DFT results

When C5H11KO8S in P21 is calculated with r²SCAN+rVV10, the NN H–O separation is 0.97 Å, the NN H–C separation is 1.09 Å, the NN O–S separation is 1.46 Å and the NN K–O separation is 2.73 Å.
When InCrCl6 in C2 is calculated with r²SCAN+U+rVV10, the NN Cr–Cl separation is 2.36 Å and the NN In–Cl separation is 2.52 Å.
When C9H10BrNO in Cc is calculated with r²SCAN+rVV10, the NN H–O separation is 0.99 Å, the NN C–H separation is 1.08 Å, the NN C–N separation is 1.27 Å, the shortest C–C distance is 1.39 Å and the NN C–Br separation is 1.90 Å.
When lanthanum tin telluride (La8Sn5Te) in I-4 is calculated with r2SCAN, the NN La–Sn separation is 3.23 Å and the NN La–Te separation is 3.29 Å.
We ran r2SCAN on GdRhSi in Pnma and found that its NN Rh–Si separation is 2.45 Å and its NN Gd–Rh separation is 2.96 Å.
When cesium mercury scandium fluoride (CsHgScF6) in P312 is calculated with r2SCAN, the NN Sc–F separation is 2.03 Å, the NN Hg–F separation is 2.31 Å and the NN Cs–F separation is 3.03 Å.
When zirconium titanium tin carbide (ZrTiSnC) in P63mc is calculated with r2SCAN, the NN Ti–C separation is 2.16 Å, the NN Zr–C separation is 2.30 Å and the NN Ti–Sn separation is 2.97 Å.
We ran r²SCAN+rVV10 on La6SbTe5 in C2/m and found that its NN La–Sb separation is 3.19 Å and its NN La–Te separation is 3.24 Å.